Computed values

## In2O3 (space group Pbcn)
optB86b-vdW results
computed energy gap: 0.87 eV
experiment: In2O3 (Ia-3): band gap = 2.7 eV